Computed values

compound	system	functional	remark	zero-point-corrected log10 of the reverse reaction rate in s⁻¹ at 125 °C	zero-point-corrected log10 of the reverse reaction rate in s⁻¹ at 400 °C
a regular Si-Si bond near the interface of SiO2 on Si0.5Ge0.5(001) strained to Si	1.6 Å into the Si0.5Ge0.5 from interface 1, total charge 0, reaction: Si-Si + H2 → Si-H + H-Si	r2SCAN+rVV10 + transition-state theory with a kT/h prefactor	one path at one site in one model; not checked against measurements	-5.1	2.5
regular network O atom close to the interface of amorphous SiO₂ on amorphous InGaZnO₄	1.6 Å into the amorphous SiO2 from interface 1, total charge +1, reaction: O-H → H on another O, sought towards the channel's middle	HSE06 + transition-state theory with a kT/h prefactor	one path at one site in one model; not checked against measurements	7.8	10.1
SiO₂ on biaxially strained Si₀.₇₅Ge₀.₂₅(001) (in-plane lattice constant of Si)	Si dangling bond (backed by two Si and one Ge, a centre of the Pb family) near the interface, 0.9 Å into the Si0.75Ge0.25 from interface 1, total charge 0, reaction: Si-H + H2O → Si-OH + H2	RPBE + transition-state theory with a kT/h prefactor	one path at one site in one model; an end point may not be fully relaxed; not checked against measurements	-8.6	0.4
Ga dangling bond backed by two As atoms and one O atom near the Al₂O₃ interface with the cation-terminated (001) face of In₀.₅Ga₀.₅As	0.5 Å into the In0.5Ga0.5As from interface 2, the lower cation-terminated (001) face of In0.5Ga0.5As against Al2O3, total charge 0, reaction: Ga-H + H′2 → Ga-H′ + HH′	HISS + transition-state theory with a kT/h prefactor	one path at one site in one model; not checked against measurements	2.4	6.9